At the RPBE//rev-vdW-DF2 level, the reaction CH3CNCH3* → CH3NCCH2* + H* on Ru/Si-terminated CsCl-type RuSi(110) shows a barrier height from the adsorbed reactant to the transition state of 1.35 eV.
At the rev-vdW-DF2 level, Al(CH3CH(CH2)CH3)2(acac)* → Al(CH3CH(CH2)CH3)2* + acac* on the Al/Co-terminated CoAl(110) surface (acac: acetylacetonate) (remark: this method missed its lab check; the program warned about an electronic state; DFT didn't follow the whole path) shows a barrier height from the adsorbed reactant to the transition state of 0.93 eV and a transition-state energy relative to the gas-phase reactant of -1.14 eV.
According to RPBE//rev-vdW-DF2, the surface reaction CH3CHNCH3(ads) → CH3CNCH3(ads) + H(ads) on ScSi(010) with mixed Sc/Si termination (c < a < b) (remark: the program warned about an electronic state) has a barrier height from the adsorbed reactant to the transition state of 0.72 eV and a transition-state energy relative to the gas-phase reactant of 0.04 eV.
According to optB88-vdW//rev-vdW-DF2, SiH3SiH2SiH2* → SiH3SiH2* + SiH2* on the Si-terminated TiSi(210) surface (b < c < a) (remark: the same calculation in rev-vdW-DF2 missed its lab check; an adsorbate has partly split) has a barrier height from the adsorbed reactant to the transition state of 0.73 eV.
According to rev-vdW-DF2, the elementary step Ru(PF3)5* → Ru(PF3)4* + PF3* on Ru(0001) at an I precoverage of 2.5 nm⁻² (simulation cell of 1.59 nm² in the surface plane) (remark: this method missed its lab check on clean surfaces' barriers; the layer has a lower arrangement that the search missed; the search may have missed a lower arrangement of the layer; the saddle is mainly another motion than the bond's breaking; a reactant or product has no intact minimum; further bonds break past the saddle) has a barrier height from the adsorbed reactant to the transition state of 0.58 eV and a transition-state energy relative to the gas-phase reactant of -0.10 eV.
At the rev-vdW-DF2 level, decomposition of adsorbed Mo(PF2)(PF3) to adsorbed Mo(PF3) and adsorbed PF2 on the Mo(110) surface (remark: this method missed its lab check) shows a barrier height from the adsorbed reactant to the transition state of 0.26 eV.
At the RPBE//rev-vdW-DF2 level, decomposition of adsorbed CH3CH(CH3)NC(CH3)(O)NC(CH3)CH3 to adsorbed CH3CH(CH3)NC(CH3)O and adsorbed CH3C(CH3)N on the Co(0001) surface shows a barrier height from the adsorbed reactant to the transition state of 0.71 eV.
At the optB88-vdW//rev-vdW-DF2 level, the reaction PO* → O* + P* on Al/Rh-terminated RhAl(110) (remark: the same calculation in rev-vdW-DF2 missed its lab check) shows a barrier height from the adsorbed reactant to the transition state of 0.56 eV.
At the r²SCAN+rVV10//rev-vdW-DF2 level, the decomposition of adsorbed BOC(CF3)(CHC(CF3)(O)) to adsorbed hexafluoroacetylacetonate and an adsorbed boron atom on Rh(111) (hfac: hexafluoroacetylacetonate) (remark: the same calculation in rev-vdW-DF2 missed its lab check; the slab's lower magnetic state isn't used) shows a barrier height from the adsorbed reactant to the transition state of 1.52 eV.
According to optB88-vdW//rev-vdW-DF2, the reaction Ni(CH3N(CH3)CH2C(CH3)O)(dmap)* → Ni(dmap)* + CH3N(CH3)CH2C(CH3)O* on Ni/Si-terminated NiSi(111) (dmap: 1-dimethylamino-2-propoxide) (remark: the same calculation in rev-vdW-DF2 missed its lab check; the saddle has no imaginary mode on a rigid slab; the surface itself rearranges; further bonds break past the saddle) has a barrier height from the adsorbed reactant to the transition state of 0.38 eV.
According to RPBE//rev-vdW-DF2, the dissociation of adsorbed Al(C2H5)I2 into adsorbed Al(C2H5)I and I on the Al/Sc-terminated Al3Sc(111) surface has a barrier height from the adsorbed reactant to the transition state of 0.10 eV and a transition-state energy relative to the gas-phase reactant of -1.00 eV.
According to r²SCAN+rVV10//rev-vdW-DF2, the reaction Ti(CH3CH(CH3)O)(NH3)* → Ti(CH3CH(CH3)O)* + NH3* on N/Ti-terminated TiN(100) (remark: the same calculation in rev-vdW-DF2 missed its lab check) has a barrier height from the adsorbed reactant to the transition state of 0.51 eV.
At the rev-vdW-DF2 level, the reaction SiH2Cl2* → SiHCl2* + H* on Si-terminated ZrSi2(021) (axes c < a < b) (remark: this method missed its lab check) shows a barrier height from the adsorbed reactant to the transition state of 0.10 eV and a transition-state energy relative to the gas-phase reactant of -0.37 eV.
At the r²SCAN+rVV10//rev-vdW-DF2 level, BN* → B* + N* on Ni-terminated δ-Ni2Si(100) (b < a < c setting) (remark: the same calculation in rev-vdW-DF2 missed its lab check; the saddle has no imaginary mode on a rigid slab; the surface itself rearranges) shows a barrier height from the adsorbed reactant to the transition state of 2.02 eV.
At the r²SCAN+rVV10//rev-vdW-DF2 level, Co(CH2CHCH2)(CO)3(a) → Co(CO)3(a) + CH2CHCH2(a) at the Si-terminated CoSi2(111) surface (remark: the same calculation in rev-vdW-DF2 missed its lab check; an adsorbed state has a lower form, perhaps behind a barrier; DFT didn't follow the whole path) shows a barrier height from the adsorbed reactant to the transition state of 0.89 eV.
At the r²SCAN+rVV10//rev-vdW-DF2 level, the reaction AlH2Cl* → AlH2* + Cl* on Al-terminated γ-TiAl(110) (remark: the same calculation in rev-vdW-DF2 missed its lab check; a bond is so stretched that an adsorbate may be little more than its pieces; the slab's lower magnetic state isn't used) shows a barrier height from the adsorbed reactant to the transition state of 0.64 eV.